In2PAs [Pmc21], Ga substituting for In (site 2 of 2), 1 in 16; HSE03; computed largest energy gap near the Fermi level 0.824 eV; computed gap between the highest occupied and lowest unoccupied levels 0.824 eV
MgTe [R-3m]; HSE06+D3(BJ); computed largest energy gap near the Fermi level 2.823 eV; computed gap between the highest occupied and lowest unoccupied levels 2.823 eV [expt.: MgTe (phase not stated): band gap 3.6 eV]
Tl2ZrSe3 [No. 11], neutral Ar interstitial defect, 24-atom host supercell; HSE03; computed largest energy gap near the Fermi level 0.995 eV; computed gap between the highest occupied and lowest unoccupied levels 0.995 eV
Ga2Al2B3P7 [No. 8], neutral Ga-on-Al antisite defect (site 1 of 2), 42-atom host supercell; DFT-r2SCAN; computed largest energy gap near the Fermi level 0.799 eV; computed gap between the highest occupied and lowest unoccupied levels 0.799 eV
Pb5SnS6 [No. 12], neutral Pb monovacancy (site 3 of 3), 36-atom host supercell; DFT-r2SCAN; computed largest energy gap near the Fermi level 0.377 eV; computed gap between the highest occupied and lowest unoccupied levels 0.000 eV
ordered Cd2Sn2.5Ge0.5O8 [No. 2], neutral O monovacancy (site 2 of 8), 52-atom host supercell; r²SCAN+rVV10; computed largest energy gap near the Fermi level 1.722 eV; computed gap between the highest occupied and lowest unoccupied levels 1.722 eV
Zn2SiO4-V, substitutional Se on the O site (site 1 of 4), 1-in-16 replacement; DFT-HSE06; computed largest energy gap near the Fermi level 2.665 eV; computed gap between the highest occupied and lowest unoccupied levels 2.665 eV [expt.: undoped Zn2SiO4 (willemite, R-3): band gap 5.4 eV]
SrYF5 [No. 15], substitutional Cd on the Y site, 1-in-4 replacement; HSE12s; computed largest energy gap near the Fermi level 4.880 eV; computed gap between the highest occupied and lowest unoccupied levels 3.977 eV; total spin magnetic moment of the cell 1 μB; largest local magnetic moment (spin contribution) 0.491 μB
BaLaAgS3 [No. 11], neutral S monovacancy (6-fold site), 24-atom host supercell; DFT-HSE06; computed largest energy gap near the Fermi level 1.447 eV; computed gap between the highest occupied and lowest unoccupied levels 1.447 eV
Cs3Ag3P2 [R-3m], neutral P vacancy, 32-atom cell; DFT-HSE06; computed largest energy gap near the Fermi level 1.534 eV; computed gap between the highest occupied and lowest unoccupied levels 0.000 eV
ordered GeS0.125Se0.375Te0.5 [No. 6], neutral Ge monovacancy (site 5 of 8), 32-atom host supercell; DFT-r2SCAN; computed largest energy gap near the Fermi level 0.727 eV; computed gap between the highest occupied and lowest unoccupied levels 0.000 eV
SrCaNI [No. 186]; MVS; computed largest energy gap near the Fermi level 2.719 eV; computed gap between the highest occupied and lowest unoccupied levels 2.719 eV